Simulation summary

SevenNet-l3i5+D3(BJ) (machine-learned potential) run on Sc2AlN3 (space group Immm) finished: K0 = 206 GPa
PBEsol+SOC run on hexagonal lanthanum tribromide, (0001) in-plane biaxial strain of -2.4% finished: calculated minimum direct band gap = 3.026 eV; vs measured: unstrained LaBr3 (P63/m): band gap 5.3 eV
PBE run on InGaAl2P4 (space group Pm), +6.75% shear strain between [001] and [100] finished: E_strain = 11.12 meV per atom, τ = 2.372 GPa
WC run on Pd2Au3Ag (space group C2/m), +1% biaxial strain in the (001) plane finished: calculated bandgap = 0.0 eV